DFT results

| Formula | Symmetry | System | Functional | Remark | Result |
|---|---|---|---|---|---|
| GaAs | F$\bar{4}$3m | Sn_Ga substitutional defect in the Ga core of a pure-edge Lomer dislocation, Burgers vector 1/2⟨110⟩, line along ⟨110⟩, glide plane (001), core structure: 5/7 ring, one defect per 16.0 Å of line | DFT-r2SCAN | the crystal between the cell's cores is strongly sheared | distance between tin and its closest atom in the bulk, charge +1 2.60 Å; net charge on the tin atom from Löwdin population analysis, for the bulk defect with total charge +1 0.50 e |
| Sn_i in amorphous Ta$_2$O$_5$ | - | in the +4 charge state, mean over the most stable site of each cell | DFT-r2SCAN | this method missed its lab check; a learned potential made the glass | shortest interatomic distance from Sn 2.00 Å |